oxygen vacancy in amorphous InGaZnO₄ (cooling rate 3 K/ps), 168-atom sample no. 5 by HSE06 (relaxed in HSE06) + transition-state theory with r2SCAN prefactors (remark: a learned potential made the glass; not checked against measurements) -> trap-limited defect diffusivity at 100 °C as log10(D in cm²/s), EF at the CBM, trapping in charge state 0 -23.1, trap-limited defect diffusivity at 200 °C as log10(D in cm²/s), EF at the CBM, trapping in charge state 0 -18.4, trap-limited defect diffusivity at 300 °C as log10(D in cm²/s), EF at the CBM, trapping in charge state 0 -15.3, trap-limited defect diffusivity at 400 °C as log10(D in cm²/s), EF at the CBM, trapping in charge state 0 -13.2
interstitial H in amorphous In-Ga-Zn oxide (In:Ga:Zn = 3:2:1), 174-atom sample no. 8 by HISS + transition-state theory with r2SCAN prefactors (remark: a learned potential made the glass; the activation energy is too high, to judge by measurements) -> log10 D (cm²/s) at 100 °C, q = +1 -16.5, log10 D (cm²/s) at 200 °C, q = +1 -13.4, log10 D (cm²/s) at 300 °C, q = +1 -11.4, log10 D (cm²/s) at 400 °C, q = +1 -10.1
O-vacancy defect in a-In-Ga-Zn-O of metal composition In:Ga:Zn = 3:1:2 (atomic), 168-atom sample no. 2 by HSE06 + transition-state theory with r2SCAN prefactors (remark: a learned potential made the glass; not checked against measurements) -> trap-limited defect diffusivity at 100 °C as log10(D in cm²/s), EF at the CBM, trapping in charge state 0 -21.5, trap-limited defect diffusivity at 200 °C as log10(D in cm²/s), EF at the CBM, trapping in charge state 0 -17.3, trap-limited defect diffusivity at 300 °C as log10(D in cm²/s), EF at the CBM, trapping in charge state 0 -14.7, trap-limited defect diffusivity at 400 °C as log10(D in cm²/s), EF at the CBM, trapping in charge state 0 -12.8
H interstitial in amorphous In-Ga-Zn-O (In:Ga:Zn = 1:1:2), mean over samples by r2SCAN + transition-state theory (remark: a learned potential made the glass; the activation energy is too high, to judge by measurements) -> log10 D (cm²/s) at 100 °C, q = +1 -17.3, log10 D (cm²/s) at 200 °C, q = +1 -14.0, log10 D (cm²/s) at 300 °C, q = +1 -11.9, log10 D (cm²/s) at 400 °C, q = +1 -10.4
O-vacancy defect in an a-In-Zn-O film composition of In:Zn = 1:3 (atomic), 153-atom sample no. 5 by DD-PBE0 + transition-state theory with r2SCAN prefactors (remark: a learned potential made the glass; not checked against measurements) -> log10 D (cm²/s) at 100 °C, q = +2 -16.3, log10 D (cm²/s) at 200 °C, q = +2 -12.9, log10 D (cm²/s) at 300 °C, q = +2 -10.8, log10 D (cm²/s) at 400 °C, q = +2 -9.2
O-vacancy defect in a-In-Ga-Zn-O of metal composition In:Ga:Zn = 2:3:1 (atomic), 174-atom sample no. 6 by DD-PBE0 + transition-state theory with r2SCAN prefactors (remark: a learned potential made the glass; not checked against measurements; a lower path may be missing) -> log10 D (cm²/s) at 100 °C, q = +2 -24.3, log10 D (cm²/s) at 200 °C, q = +2 -19.5, log10 D (cm²/s) at 300 °C, q = +2 -16.4, log10 D (cm²/s) at 400 °C, q = +2 -14.1
interstitial hydrogen in amorphous gallium zinc oxide (Ga:Zn = 1:2), 156-atom sample no. 5 by HISS + transition-state theory with r2SCAN prefactors (remark: a learned potential made the glass; the activation energy is too high, to judge by measurements) -> trap-limited defect diffusivity at 100 °C as log10(D in cm²/s), EF at the CBM, trapping in charge state -1 -28.6, trap-limited defect diffusivity at 200 °C as log10(D in cm²/s), EF at the CBM, trapping in charge state -1 -23.0, trap-limited defect diffusivity at 300 °C as log10(D in cm²/s), EF at the CBM, trapping in charge state -1 -19.3, trap-limited defect diffusivity at 400 °C as log10(D in cm²/s), EF at the CBM, trapping in charge state -1 -16.7
interstitial hydrogen in amorphous indium gallium oxide (In:Ga = 1:2), 180-atom sample no. 1 by r2SCAN + transition-state theory (remark: a learned potential made the glass; the activation energy is too high, to judge by measurements) -> trap-limited defect diffusivity at 100 °C as log10(D in cm²/s), EF at the CBM, trapping in charge state -1 -20.0, trap-limited defect diffusivity at 200 °C as log10(D in cm²/s), EF at the CBM, trapping in charge state -1 -16.1, trap-limited defect diffusivity at 300 °C as log10(D in cm²/s), EF at the CBM, trapping in charge state -1 -13.5, trap-limited defect diffusivity at 400 °C as log10(D in cm²/s), EF at the CBM, trapping in charge state -1 -11.7
O-vacancy defect in an a-In-Zn-O film composition of In:Zn = 5:1 (atomic), 174-atom sample no. 2 by r2SCAN + transition-state theory (remark: a learned potential made the glass; not checked against measurements) -> trap-limited defect diffusivity at 100 °C as log10(D in cm²/s), EF at the CBM, trapping in charge state 0 -17.2, trap-limited defect diffusivity at 200 °C as log10(D in cm²/s), EF at the CBM, trapping in charge state 0 -14.1, trap-limited defect diffusivity at 300 °C as log10(D in cm²/s), EF at the CBM, trapping in charge state 0 -12.2, trap-limited defect diffusivity at 400 °C as log10(D in cm²/s), EF at the CBM, trapping in charge state 0 -10.9
O-vacancy defect in an a-In-Ga-O film composition of In:Ga = 1:1 (atomic), 180-atom sample no. 6 by HISS + transition-state theory with r2SCAN prefactors (remark: a learned potential made the glass; not checked against measurements) -> trap-limited defect diffusivity at 100 °C as log10(D in cm²/s), EF at the CBM, trapping in charge state 0 -23.4, trap-limited defect diffusivity at 200 °C as log10(D in cm²/s), EF at the CBM, trapping in charge state 0 -18.7, trap-limited defect diffusivity at 300 °C as log10(D in cm²/s), EF at the CBM, trapping in charge state 0 -15.6, trap-limited defect diffusivity at 400 °C as log10(D in cm²/s), EF at the CBM, trapping in charge state 0 -13.4
O-vacancy defect in a-In-Ga-Zn-O of metal composition In:Ga:Zn = 2:1:3 (atomic), 162-atom sample no. 7 by DD-PBE0 + transition-state theory with r2SCAN prefactors (remark: a learned potential made the glass; not checked against measurements) -> trap-limited defect diffusivity at 100 °C as log10(D in cm²/s), EF at the CBM, trapping in charge state 0 -22.7, trap-limited defect diffusivity at 200 °C as log10(D in cm²/s), EF at the CBM, trapping in charge state 0 -17.9, trap-limited defect diffusivity at 300 °C as log10(D in cm²/s), EF at the CBM, trapping in charge state 0 -14.8, trap-limited defect diffusivity at 400 °C as log10(D in cm²/s), EF at the CBM, trapping in charge state 0 -12.6
O-vacancy defect in a-In-Ga-Zn-O of metal composition In:Ga:Zn = 4:1:1 (atomic), 174-atom sample no. 6 by HISS + transition-state theory with r2SCAN prefactors (remark: a learned potential made the glass; not checked against measurements) -> log10 D (cm²/s) at 100 °C, q = +2 -20.6, log10 D (cm²/s) at 200 °C, q = +2 -16.2, log10 D (cm²/s) at 300 °C, q = +2 -13.4, log10 D (cm²/s) at 400 °C, q = +2 -11.5
H interstitial in amorphous In-Ga-Zn-O (In:Ga:Zn = 4:2:3), mean over samples by HISS + transition-state theory with r2SCAN prefactors (remark: a learned potential made the glass; the activation energy is too high, to judge by measurements) -> trap-limited defect diffusivity at 100 °C as log10(D in cm²/s), EF at the CBM, trapping in charge state -1 -21.0, trap-limited defect diffusivity at 200 °C as log10(D in cm²/s), EF at the CBM, trapping in charge state -1 -16.7, trap-limited defect diffusivity at 300 °C as log10(D in cm²/s), EF at the CBM, trapping in charge state -1 -13.9, trap-limited defect diffusivity at 400 °C as log10(D in cm²/s), EF at the CBM, trapping in charge state -1 -12.0
H interstitial in amorphous In-Ga-Zn-O (In:Ga:Zn = 1:3:6), 154-atom sample no. 7 by HSE06 (relaxed in HSE06) + transition-state theory with r2SCAN prefactors (remark: a learned potential made the glass; the activation energy is too high, to judge by measurements) -> trap-limited defect diffusivity at 100 °C as log10(D in cm²/s), EF at the CBM, trapping in charge state -1 -16.7, trap-limited defect diffusivity at 200 °C as log10(D in cm²/s), EF at the CBM, trapping in charge state -1 -13.5, trap-limited defect diffusivity at 300 °C as log10(D in cm²/s), EF at the CBM, trapping in charge state -1 -11.3, trap-limited defect diffusivity at 400 °C as log10(D in cm²/s), EF at the CBM, trapping in charge state -1 -9.8
H interstitial in amorphous In-Ga-Zn-O (In:Ga:Zn = 1:2:1), 171-atom sample no. 1 by r2SCAN + transition-state theory (remark: a learned potential made the glass; the activation energy is too high, to judge by measurements) -> log10 D (cm²/s) at 100 °C, q = +1 -19.1, log10 D (cm²/s) at 200 °C, q = +1 -15.2, log10 D (cm²/s) at 300 °C, q = +1 -12.7, log10 D (cm²/s) at 400 °C, q = +1 -10.9
interstitial H in amorphous In-Ga-Zn oxide (In:Ga:Zn = 3:1:1), mean over samples by DD-PBE0 + transition-state theory with r2SCAN prefactors (remark: a learned potential made the glass; the activation energy is too high, to judge by measurements) -> trap-limited defect diffusivity at 100 °C as log10(D in cm²/s), EF at the CBM, trapping in charge state -1 -18.6, trap-limited defect diffusivity at 200 °C as log10(D in cm²/s), EF at the CBM, trapping in charge state -1 -14.9, trap-limited defect diffusivity at 300 °C as log10(D in cm²/s), EF at the CBM, trapping in charge state -1 -12.5, trap-limited defect diffusivity at 400 °C as log10(D in cm²/s), EF at the CBM, trapping in charge state -1 -10.9
a-Ga₂O₃ with interstitial H, 180-atom sample no. 4 by HSE06 (relaxed in HSE06) + transition-state theory with r2SCAN prefactors (remark: a learned potential made the glass; the activation energy is too high, to judge by measurements) -> trap-limited defect diffusivity at 100 °C as log10(D in cm²/s), EF at the CBM, trapping in charge state -1 -20.9, trap-limited defect diffusivity at 200 °C as log10(D in cm²/s), EF at the CBM, trapping in charge state -1 -16.8, trap-limited defect diffusivity at 300 °C as log10(D in cm²/s), EF at the CBM, trapping in charge state -1 -14.1, trap-limited defect diffusivity at 400 °C as log10(D in cm²/s), EF at the CBM, trapping in charge state -1 -12.2
O-vacancy defect in a-In-Ga-Zn-O of metal composition In:Ga:Zn = 5:1:6 (atomic), mean over samples by DD-PBE0 + transition-state theory with r2SCAN prefactors (remark: a learned potential made the glass; not checked against measurements) -> log10 D (cm²/s) at 100 °C, q = +2 -18.2, log10 D (cm²/s) at 200 °C, q = +2 -14.6, log10 D (cm²/s) at 300 °C, q = +2 -12.3, log10 D (cm²/s) at 400 °C, q = +2 -10.7
O-vacancy defect in a-In-Ga-Zn-O of metal composition In:Ga:Zn = 1:3:2 (atomic), 168-atom sample no. 3 by DD-PBE0 + transition-state theory with r2SCAN prefactors (remark: a learned potential made the glass; not checked against measurements; the highest saddle's energy is only estimated) -> trap-limited defect diffusivity at 100 °C as log10(D in cm²/s), EF at the CBM, trapping in charge state 0 -37.4, trap-limited defect diffusivity at 200 °C as log10(D in cm²/s), EF at the CBM, trapping in charge state 0 -29.5, trap-limited defect diffusivity at 300 °C as log10(D in cm²/s), EF at the CBM, trapping in charge state 0 -24.5, trap-limited defect diffusivity at 400 °C as log10(D in cm²/s), EF at the CBM, trapping in charge state 0 -20.9
O-vacancy defect in a-In-Ga-Zn-O of metal composition In:Ga:Zn = 10:1:1 (atomic), mean over samples by HSE06 (relaxed in HSE06) + transition-state theory with r2SCAN prefactors (remark: a learned potential made the glass; not checked against measurements) -> trap-limited defect diffusivity at 100 °C as log10(D in cm²/s), EF at the CBM, trapping in charge state 0 -19.1, trap-limited defect diffusivity at 200 °C as log10(D in cm²/s), EF at the CBM, trapping in charge state 0 -15.4, trap-limited defect diffusivity at 300 °C as log10(D in cm²/s), EF at the CBM, trapping in charge state 0 -13.1, trap-limited defect diffusivity at 400 °C as log10(D in cm²/s), EF at the CBM, trapping in charge state 0 -11.4
O-vacancy defect in an a-Ga-Zn-O film composition of Ga:Zn = 1:1 (atomic), mean over samples by HSE06 (relaxed in HSE06) + transition-state theory with r2SCAN prefactors (remark: a learned potential made the glass; not checked against measurements) -> trap-limited defect diffusivity at 100 °C as log10(D in cm²/s), EF at the CBM, trapping in charge state 0 -28.4, trap-limited defect diffusivity at 200 °C as log10(D in cm²/s), EF at the CBM, trapping in charge state 0 -22.5, trap-limited defect diffusivity at 300 °C as log10(D in cm²/s), EF at the CBM, trapping in charge state 0 -18.7, trap-limited defect diffusivity at 400 °C as log10(D in cm²/s), EF at the CBM, trapping in charge state 0 -16.0
O-vacancy defect in a-In-Ga-Zn-O of metal composition In:Ga:Zn = 1:1:4 (atomic), mean over samples by DD-PBE0 + transition-state theory with r2SCAN prefactors (remark: a learned potential made the glass; not checked against measurements) -> log10 D (cm²/s) at 100 °C, q = +2 -22.2, log10 D (cm²/s) at 200 °C, q = +2 -17.7, log10 D (cm²/s) at 300 °C, q = +2 -14.8, log10 D (cm²/s) at 400 °C, q = +2 -12.8
interstitial H in amorphous In-Ga-Zn oxide (In:Ga:Zn = 2:1:2), 161-atom sample no. 4 by HSE06 + transition-state theory with r2SCAN prefactors (remark: a learned potential made the glass; the activation energy is too high, to judge by measurements; corrected for the glass's own relaxation) -> log10 D (cm²/s) at 100 °C, q = +1 -17.6, log10 D (cm²/s) at 200 °C, q = +1 -14.2, log10 D (cm²/s) at 300 °C, q = +1 -12.0, log10 D (cm²/s) at 400 °C, q = +1 -10.5
O-vacancy defect in an a-Ga-Zn-O film composition of Ga:Zn = 1:5 (atomic), 150-atom sample no. 5 by DD-PBE0 + transition-state theory with r2SCAN prefactors (remark: a learned potential made the glass; not checked against measurements) -> log10 D (cm²/s) at 100 °C, q = +2 -21.6, log10 D (cm²/s) at 200 °C, q = +2 -17.2, log10 D (cm²/s) at 300 °C, q = +2 -14.5, log10 D (cm²/s) at 400 °C, q = +2 -12.6